DFT results

Ti6Al2C (Fm-3m, cubic) by r2SCAN meta-GGA -> elongation ratio of the Wulff shape 1, equilibrium crystal shape (ECS) flatness 1, area fraction of the dominant facet family in the Wulff shape 60.2 %, average surface energy γ_avg of the Wulff particle 1.91 J/m², E_form (5 nm NP) -0.215 eV atom⁻¹, ECS sphericity 0.93